DFT results

HSE06 ΔSCF on r²SCAN+rVV10 geometries gives a surface O atom (bonded to H and 2 Ti; donating an H bond to S; level with the adsorbate-free surface's top heavy atom) beside the adsorbed product of the step H2S → SH* + H* (H2S dissociates at a bond to H) on bare TiO$_{2}$ rutile (110) surface (coverage 0.87 per nm²) (remark: its lab check passed, but had no case like this; the product may have lower forms) an O 1s BE (vs. E$_{vac}$ of the adsorbate-free surface, one-point calibration to experiment) of 536.98 eV and an O 1s core-level shift with respect to the substrate line of 0.83 eV.

HSE06 ΔSCF on r²SCAN+rVV10 geometries gives a surface O atom (bonded to H and Si, and to Al of the adsorbate; donating an H bond to N; 0.1 Å below the adsorbate-free surface's top heavy atom) beside intact adsorbed AlEt3 on β-Si$_{3}$N$_{4}$(0001) slab terminated by 6.0 OH and 6.0 NH per square nanometer of surface (coverage 0.67 per nm²) (remark: its lab check passed, but had no case like this; the surface is metastable, as it has a lower form) an O 1s BE (vs. E$_{vac}$ of the adsorbate-free surface, one-point calibration to experiment) of 538.34 eV.

HSE06 ΔSCF on r²SCAN+rVV10 geometries gives a surface O atom (bonded to H and La, and to Ta of the adsorbate; donating an H bond to O; 0.3 Å above the adsorbate-free surface's top heavy atom) beside the adsorbed product of the step O-Ta(NMe2)4* + H2O → O-Ta(NMe2)3(OH)* + HNMe2 (earlier: Ta(NMe2)5 binds at O-H and loses NMe2 as HNMe2) on hydroxylated h-La$_{2}$O$_{3}$(0001) with 10.0 OH nm⁻² (coverage 0.83 per nm²) (remark: its lab check passed, but had no case like this; one of several forms of this termination; the surface is metastable, as it has a lower form; the product may have lower forms; a little less sure, as it converged slowly) an O 1s BE (vs. E$_{vac}$ of the adsorbate-free surface, one-point calibration to experiment) of 534.29 eV.

r²SCAN ΔSCF on r²SCAN+rVV10 geometries gives a surface O atom (bonded to H and 2 Zn, and to Pt of the adsorbate; donating an H bond to O; 0.1 Å below the adsorbate-free surface's top heavy atom) beside intact adsorbed Pt(MeCp)Me3 on amorphous InGaZnO$_{4}$ with 6.9 OH groups/nm² (coverage 0.86 per nm²) (remark: its lab check passed, but had no case like this; one small patch, and a learned potential made the glass; the surface is metastable, as it has a lower form; partly dissociated, with a bond stretched by over 18%; a bond of the surface opens) an O 1s BE (vs. E$_{vac}$ of the adsorbate-free surface, one-point calibration to experiment) of 536.27 eV, an O 1s core-level shift with respect to the substrate line of 1.73 eV, an O 1s BE shift from the substrate line (initial-state part only) of 1.00 eV and a final-state (screening) contribution to the O 1s binding energy shift from the substrate line of 0.73 eV.

HSE06 ΔSCF on r²SCAN+rVV10 geometries predicts that a surface O atom (bonded to H and Zr; 0.8 Å above the adsorbate-free surface's top heavy atom) beside intact adsorbed Ti(NMe2)4 on hydroxylated monoclinic ZrO$_{2}$(-111) surface (4.5 bridging OH/nm²) (coverage 0.75 per nm²) (remark: its lab check passed, but had no case like this; a bond of the surface opens) has an O 1s BE (vs. E$_{vac}$ of the adsorbate-free surface, one-point calibration to experiment) of 534.99 eV and an O 1s core-level shift with respect to the substrate line of 0.36 eV.

r²SCAN ΔSCF on r²SCAN+rVV10 geometries gives an O atom (in C3H6O; bonded to C, and to Si of the surface) of reacted acetone (turned into C4H9O (with CH3 from the slab, on Si)) on TMS-silylated amorphous SiO$_{2}$ with 2.1 O-SiMe3 and 2.1 OH per nm² (coverage 0.69 per nm²) (remark: its lab check passed, but had no case like this; one small patch, and a learned potential made the glass; the surface is metastable, as it has a lower form; other products may be lower) an O 1s BE (vs. E$_{vac}$ of the adsorbate-free surface, one-point calibration to experiment) of 536.46 eV, an O 1s core-level shift with respect to the substrate line of -1.13 eV, an O 1s BE shift from the substrate line (initial-state part only) of -1.03 eV and a final-state (screening) contribution to the O 1s binding energy shift from the substrate line of -0.10 eV.

RPBE ΔSCF on r²SCAN+rVV10 geometries predicts that an O atom (bonded to 3 Pt of the surface) of reacted N2O (split into N2 (on Pt) and O (on Pt)) on adsorbate-free Pt (111) facet (coverage 0.94 per nm²) (remark: other products may be lower) has an O 1s binding energy (referenced to the Fermi level, calibrated to one measured line) of 530.08 eV.

PBEsol ΔSCF on r²SCAN+rVV10 geometries predicts that an O atom (in C4H10AlO4; bonded to 2 O) of the adsorbed product of the step O-AlMe(OiPr)* + O3 → O-AlMe(OCMe2-OOOH)* (earlier: AlMe2(OiPr) monomer binds at O-H and loses Me as CH4) on (0001)-oriented α-Al$_{2}$O$_{3}$ with its surface hydroxylated to 15.3 bridging OH per nm² (coverage 0.73 per nm²) (remark: its lab check passed, but had no case like this; the product may have lower forms; less sure, as electrons probably drifted into a level that the hole pulls down) has an O 1s BE (vs. E$_{vac}$ of the adsorbate-free surface, one-point calibration to experiment) of 538.92 eV and an O 1s core-level shift with respect to the substrate line of 4.58 eV.

HSE06 ΔSCF on r²SCAN+rVV10 geometries predicts that an O atom (bonded to 2 Ge of the surface) of reacted RuO4 (split into GeHO3Ru (with GeH from the slab, on Ge) and O (on Ge)) on 2×1-reconstructed Ge(100) slab with both atoms of every dimer singly H-terminated (coverage 0.78 per nm²) (remark: its lab check passed, but had no case like this; other products may be lower) has an O 1s BE (vs. E$_{vac}$ of the adsorbate-free surface, one-point calibration to experiment) of 534.27 eV.

PBEsol ΔSCF on r²SCAN+rVV10 geometries gives an O atom (bonded to C and Si, and to Hf of the surface; one of 2 alike) of intact adsorbed Si(OEt)4 on fluorinated monoclinic HfO$_{2}$(-111) surface (18.3 F/nm²) (coverage 0.76 per nm²) (remark: its lab check passed, but had no case like this; the surface is metastable, as it has a lower form; a bond of the surface opens) an O 1s BE (vs. E$_{vac}$ of the adsorbate-free surface, one-point calibration to experiment) of 539.97 eV and an O 1s core-level shift with respect to the substrate line of 2.14 eV.

PBEsol ΔSCF on r²SCAN+rVV10 geometries predicts that an O atom (bonded to C; one of 2 alike) of intact adsorbed Co(CO)3(NO) on Ir(111)-(2×2)-O (θ = 1/4, fcc sites) (coverage 0.98 per nm²) (remark: its lab check passed, but had no case like this; partly dissociated, with a bond stretched by over 18%; at best metastable, as a reacted form is lower) has an O 1s binding energy (referenced to the Fermi level, calibrated to one measured line) of 532.53 eV.

r²SCAN ΔSCF on r²SCAN+rVV10 geometries predicts that a surface O atom (bonded to H and Si, and to Zr of the adsorbate; donating an H bond to Cl; level with the adsorbate-free surface's top heavy atom) beside reacted ZrCl4 (split into Cl3Zr (on O) and Cl (with no bond to the surface)) on Si(111), with one OH on each top Si atom (coverage 0.87 per nm²) (remark: its lab check passed, but had no case like this; an idealized termination; other products may be lower) has an O 1s BE (vs. E$_{vac}$ of the adsorbate-free surface, one-point calibration to experiment) of 536.43 eV.

HSE06 ΔSCF on r²SCAN+rVV10 geometries gives an O atom (in C4H9O; bonded to C, and to 2 Zn of the surface) of the adsorbed product of the step OH* + tBuOH → OtBu* + H2O on hydroxyl-covered wurtzite-type ZnO(0001) bearing 5.6 bridge-bonded OH groups per square nanometer (coverage 0.92 per nm²) (remark: the slab has an unscreened polarization field; the slab's own field lowers the top's lines by roughly 0.2 eV against the substrate's; the product may have lower forms) an O 1s BE (vs. E$_{vac}$ of the adsorbate-free surface, one-point calibration to experiment) of 533.92 eV and an O 1s core-level shift with respect to the substrate line of 0.81 eV.

PBEsol ΔSCF on r²SCAN+rVV10 geometries predicts that an O atom (in CHO2; bonded to C, and to Sn of the surface) of the adsorbed product of the step OH* + HCOOH → O2CH* + H2O on hydroxylated SnO$_{2}$(110) surface of rutile carrying 4.7 terminal plus 4.7 bridging OH per nm² (coverage 0.78 per nm²) (remark: its lab check passed, but had no case like this; the product may have lower forms) has an O 1s BE (vs. E$_{vac}$ of the adsorbate-free surface, one-point calibration to experiment) of 537.36 eV and an O 1s core-level shift with respect to the substrate line of 1.42 eV.

PBEsol ΔSCF on r²SCAN+rVV10 geometries predicts that a surface O atom (bonded to 2 Ga, and to Si of the adsorbate; 0.6 Å below the adsorbate-free surface's top heavy atom) beside the adsorbed product of the step O-H* + Si2Cl6 → O-Si(SiCl3)Cl2* + HCl (SiCl3 = trichlorosilyl) on hydroxylated β-Ga2O3(010), with 5.8 terminal OH and 5.8 bridging OH per nm² (coverage 0.73 per nm²) (remark: its lab check passed, but had no case like this; the product may have lower forms) has an O 1s BE (vs. E$_{vac}$ of the adsorbate-free surface, one-point calibration to experiment) of 536.29 eV and an O 1s core-level shift with respect to the substrate line of 0.52 eV.

PBEsol ΔSCF on r²SCAN+rVV10 geometries gives a surface O atom (bonded to Ta, and to Ta of the adsorbate; 0.1 Å below the adsorbate-free surface's top heavy atom; one of 2 alike) beside the adsorbed product of the step O-H* + O-TaCl4* → (O)2TaCl3* + HCl (earlier: TaCl5 binds at O-H and loses Cl as HCl) on amorphous Ta$_{2}$O$_{5}$ with 4.7 OH groups/nm² (coverage 0.79 per nm²) (remark: its lab check passed, but had no case like this; one small patch, and a learned potential made the glass; the surface is metastable, as it has a lower form; the product may have lower forms) an O 1s BE (vs. E$_{vac}$ of the adsorbate-free surface, one-point calibration to experiment) of 534.74 eV and an O 1s core-level shift with respect to the substrate line of -0.60 eV.

RPBE ΔSCF on r²SCAN+rVV10 geometries predicts that an O atom (bonded to Ru, and to Ti of the surface; one of 2 alike) of intact adsorbed RuO4 on TiN(111) with NH adsorbed at 100% of the lattice positions that the next N atoms would occupy (coverage 1.08 per nm²) (remark: its lab check passed, but had no case like this; an idealized termination; a bond of the surface opens) has an O 1s binding energy (referenced to the Fermi level, calibrated to one measured line) of 529.64 eV.

r²SCAN ΔSCF on r²SCAN+rVV10 geometries gives an O atom (in C5HF6O2; bonded to C, and to Cu of the surface; one of 2 alike) of reacted hexafluoroacetylacetone (enol) (split into C5HF6O2 (on Cu) and H (on O)) on bare Cu2O(111) (coverage 0.81 per nm²) (remark: its lab check passed, but had no case like this; another termination may be more stable; the surface is metastable, as it has a lower form; includes a rearrangement of the slab; other products may be lower; less sure, as electrons probably drifted into a level that the hole pulls down) an O 1s BE (vs. E$_{vac}$ of the adsorbate-free surface, one-point calibration to experiment) of 537.35 eV, an O 1s core-level shift with respect to the substrate line of 1.62 eV and a final-state (screening) contribution to the O 1s binding energy shift from the substrate line of 1.00 eV.

PBEsol ΔSCF on r²SCAN+rVV10 geometries predicts that an O atom (bonded to Mo; one of 2 alike) of intact adsorbed MoO2Cl2 on (OH + H)/AlN(10-10) (one Al-OH bond per top Al, one N-H bond per top N) (coverage 1.08 per nm²) (remark: its lab check passed, but had no case like this; the surface is metastable, as it has a lower form) has an O 1s BE (vs. E$_{vac}$ of the adsorbate-free surface, one-point calibration to experiment) of 535.76 eV.